KTaF6 (potassium tantalum fluoride) (space group P42/mcm) by rSCAN (remark: doubtful: it includes the strain energy of another functional's geometry) => enthalpy of formation -3.5 eV/atom
PbSnS2 (lead tin sulfide) (space group P63mc) by r²SCAN+rVV10 => enthalpy of formation -0.5 eV/atom
Hf-Mn-Rh compound Hf2MnRh (space group P4/mmm) by DFT (PBEsol) => enthalpy of formation -0.6 eV/atom
A15 Mo3Al (space group Pm-3n) by rSCAN (remark: doubtful: it includes the strain energy of another functional's geometry) => enthalpy of formation -0.3 eV/atom
Rh-Al compound Rh3Al5 (space group Cmm2) by DFT (PBEsol) => enthalpy of formation -0.7 eV/atom
LaAuZnAl2 (space group I-4m2) by r²SCAN+D4 => enthalpy of formation -0.6 eV/atom
AlIn4P3Sb2 (space group Imm2) by HSE06 hybrid DFT => enthalpy of formation -0.3 eV/atom
CrTaSiC3 (space group P3m1) by TM => enthalpy of formation 0.2 eV/atom
CdCu2GeSeSTe2 (space group Cm) by DFT (PBEsol) => enthalpy of formation -0.2 eV/atom
In2GaSbTe6 (space group Pm) by DFT-LDA => enthalpy of formation -0.2 eV/atom
Ta-W-Ru compound TaW4Ru (space group Cmm2) by PBEsol+SOC (remark: doubtful: it includes the strain energy of another functional's geometry) => enthalpy of formation 0.0 eV/atom
Sn5GeSiC (space group Pm) by DFT (PBEsol) => enthalpy of formation 0.4 eV/atom